Simulation summary

trigonal titanium nickel fluoride Ti2NiF9 (P-3m1) by r2SCAN meta-GGA (remark: doubtful) => volume 14.5 Å³ per atom
In5Ga2As7 (R3m) by DFT (PBEsol) => volume 26.6 Å³ per atom